First-principles data

formula; symmetry; case; method; remark; result
AlYS3; No. 62; -; r²SCAN+rVV10; -; average volume per atom 19.0 Å³ per atom
HgAs2; No. 33; temperature: 300; DFT (r2SCAN); -; "r2SCAN Boltzmann-transport lattice thermal conductivity κ_l along the best-conducting direction at room temperature 0.99 W/(m K); isotopically pure average lattice thermal conductivity at room temperature (r2SCAN, BTE) 0.81 W/(m K); four-phonon scattering fraction for heat-carrying modes at room temperature from the Boltzmann transport equation with r2SCAN 25.1 %; mean free path above which phonons carry half of the heat at room temperature (Boltzmann transport, r²SCAN) 60.6 nm; κ_L along a at room temperature (BTE, r2SCAN) 0.85 W/(m K); phonon thermal conductivity along b at room temperature from r²SCAN Boltzmann transport calculations 0.58 W/(m K)"
InHg2Er; No. 225; -; DFT (r2SCAN); -; E_form -0.40 eV atom⁻¹
Sc3Sb2S; No. 164; -; DFT (r2SCAN); -; average volume per atom 22.7 Å³ per atom
Pb4SrSe5; No. 87; temperature: 300; r²SCAN+rVV10; -; r2SCAN BTE lattice thermal conductivity along c at room temperature 1.44 W/(m K)
Cu2ThP2; No. 164; -; LAK; -; net magnetic moment μ 0.00 μB per atom
SrOs3RhB4; P-1; -; Meep, on r²SCAN; -; "wire-grid PER at 365 nm 38.3 dB; transmission of the wire grid at 365 nm 63 %"
NiSrH3; No. 63; -; DFT (r2SCAN); -; average volume per atom 11.7 Å³ per atom
Ni3Ga2Al; P6/mmm; spin-orbit: if heavy; DFT (r2SCAN); -; ρ(300 K) for 8 nm × 8 nm wire (r2SCAN, SOC-corrected where applicable) 6.3 μΩ-cm
Ni8Mn; No. 139; double counting: fixed, bands: r2scan, kelvin: 600; r²SCAN+DMFT at 600 K with a fixed double counting; -; "relative change in ρ at one-tenth of the assumed scattering rate 41 %; paramagnetic DMFT electronic thermal conductivity at 600 K 43.2 W/(m K)"
IrPTe; No. 29; temperature: 300; Boltzmann equation in PET-MAD, on a structure that the potential relaxed and DFT didn't; -; "direction-averaged lattice thermal conductivity at room temperature from the phonon BTE with a machine-learning interatomic potential 32.56 W/(m K); maximum directional lattice thermal conductivity κ_lat at room temperature (BTE with MLIP force constants) 35.94 W/(m K); MLIP-BTE phonon thermal conductivity at room temperature, minimised over all directions 28.87 W/(m K); lattice thermal conductivity anisotropy ratio κ_max/κ_min at room temperature (BTE, machine-learned potential) 1.24; orientation-averaged phonon thermal conductivity at room temperature excluding phonon-isotope scattering (BTE with MLIP force constants) 35.57 W/(m K); avg. phonon linewidth/frequency (300 K, BTE, ML potential) 0.21 %"
AlOs4Si3; No. 229; -; DFT (PBEsol); -; net magnetic moment μ 0.00 μB per atom
Ti5MgN6; No. 12; -; DFT (r2SCAN); -; "theoretical density 5.07 g/cm³; E_hull (compound itself excluded from the hull) -8 meV atom⁻¹; E_coh per atom 6.32 eV atom⁻¹; DOS at the Fermi level 0.34 per eV per atom"
TiAlLaBa3O8; No. 7; temperature: 300; DFT (r2SCAN); -; "κ_lat along the highest-conductivity axis (T = 300 K, r²SCAN) 1.34 W/(m K); isotopically pure average lattice thermal conductivity at room temperature (r2SCAN, BTE) 1.22 W/(m K); four-phonon scattering fraction for heat-carrying modes at room temperature from the Boltzmann transport equation with r2SCAN 11.9 %; mean free path above which phonons carry half of the heat at room temperature (Boltzmann transport, r²SCAN) 19.5 nm; κ_L along a at room temperature (BTE, r2SCAN) 1.12 W/(m K); phonon thermal conductivity along b at room temperature from r²SCAN Boltzmann transport calculations 1.34 W/(m K)"
LiFeTi2O6; R3; -; r²SCAN+U; -; computed E_g (direct) 2.75 eV
Ti3ZnBi2Sr2O12; No. 7; -; DFT (r2SCAN); -; net magnetic moment μ 0.00 μB per atom
AlZnCu2; No. 164; -; DFT (PBEsol); -; net magnetic moment μ 0.00 μB per atom
Ag4Mn3O8; P41212; -; r²SCAN+U; -; "largest site-resolved magnetic moment 2.66 Bohr magnetons; magnetization 0.59 T; energy of the lowest non-ferromagnetic order relative to the ferromagnetic state 9 meV per magnetic atom"
In4O5(NO3)2; C2; -; r²SCAN+rVV10; -; E_form -1.14 eV atom⁻¹
CdPd4Si3; No. 31; -; DFT (r2SCAN); -; net magnetic moment μ 0.00 μB per atom
Cu4B9Se9; P-1; temperature: 300; Boltzmann equation in PET-MAD, on a structure that the potential relaxed and DFT didn't; -; "relative weight of the Wigner coherence term in κ_lat at room temperature (BTE with an ML interatomic potential) 51.14 %; four-phonon scattering rate normalized to the total rate for heat-carrying phonons at room temperature (BTE with MLP force constants) 15.2 %; phonon mean-free-path at a normalised accumulated thermal conductivity of 0.5 at room temperature (Peierls–Boltzmann equation, ML interatomic potential) 8.2 nm; κ_ph(300 K) along a from Boltzmann transport with a machine-learned force field 0.44 W/(m K); b-axis lattice thermal conductivity at room temperature (machine-learned interatomic potential, phonon BTE) 0.50 W/(m K); lattice thermal conductivity along [001] at room temperature obtained by solving the BTE with MLIP force constants 0.55 W/(m K)"
(11-20)-oriented InZnF3 surface; No. 194; -; DFT (r2SCAN); -; γ_surf 0.32 J/m²
Na2H; No. 72; -; r²SCAN+rVV10, from the optical spectrum; -; intraband plasma frequency 2.92 eV
Ga8PdSc2; No. 123; -; DFT (r2SCAN); -; net magnetic moment μ 0.00 μB per atom
Cd2Ge2Te3Se; R3m; -; r²SCAN+rVV10; -; net magnetic moment μ 0.00 μB per atom
Cu3K2S2Cl; No. 166; -; hybrid DFT (HSE06); -; computed E_g (direct) 2.57 eV
rock-salt magnesium sulfide; No. 225; temperature: 300; r²SCAN+rVV10; -; "r2SCAN Boltzmann-transport lattice thermal conductivity κ_l along the best-conducting direction at room temperature 19.05 W/(m K); isotopically pure average lattice thermal conductivity at room temperature (r2SCAN, BTE) 20.17 W/(m K); four-phonon scattering fraction for heat-carrying modes at room temperature from the Boltzmann transport equation with r2SCAN 20.3 %; mean free path above which phonons carry half of the heat at room temperature (Boltzmann transport, r²SCAN) 20.4 nm; κ_L along a at room temperature (BTE, r2SCAN) 19.05 W/(m K); phonon thermal conductivity along b at room temperature from r²SCAN Boltzmann transport calculations 19.05 W/(m K)"
TiKSb; No. 129; -; DFT (r2SCAN); the magnetic order is undecided; net magnetic moment μ 0.67 μB per atom
Ga3VO7; R3m; -; hybrid DFT (HSE06); -; computed E_g (direct) 5.02 eV
AuPO4 (gold(III) phosphate); No. 15; (11-1) face; DFT (r2SCAN); -; ionisation energy 7.94 eV
ScYH2O2; No. 115; temperature: 300, mass of: Sc, mass: 88.9; Boltzmann equation in r²SCAN, with Sc's mass set to 88.9; -; "average lattice thermal conductivity at room temperature (BTE, r2SCAN) with the atomic mass of one element changed 9.61 W/(m K); r2SCAN Boltzmann-transport lattice thermal conductivity κ_l along the best-conducting direction at room temperature after mass substitution on one element 10.03 W/(m K); minimum over directions of the lattice thermal conductivity κ_l at room temperature from r2SCAN Boltzmann transport with mass substitution on one element 8.78 W/(m K); κ_L,max/κ_L,min at room temperature (r²SCAN, BTE, mass of one element modified) 1.14; r2SCAN BTE isotope-pure κ_ph at room temperature, averaged over directions, with one element assigned a different mass 9.62 W/(m K); average phonon linewidth-to-frequency ratio at room temperature from the r2SCAN Boltzmann transport equation with the mass of one element modified 2.90 %"
Ca4SnTe5; R-3m; -; hybrid DFT (HSE06); -; "computed E_g (direct) 2.00 eV; computed band gap with SOC 1.73 eV"